According to r2SCAN+rVV10, a surface N atom (bonded to 3 Al, and to Si of the adsorbate; 0.1 Å above the adsorbate-free surface's top heavy atom) beside reacted SiH3(NMe2) (split into C2H8NSi (on Al and N) and H (on Al)) on AlN(10$\bar{1}$0) (clean surface) (adsorbate coverage of 1.08 per nm²) (remark: other products may be lower) has a shortest N–Al bond of 1.92 Å, a longest N-Al bond distance of 1.97 Å and a N(surface)-Si(adsorbate) bond distance of 1.72 Å.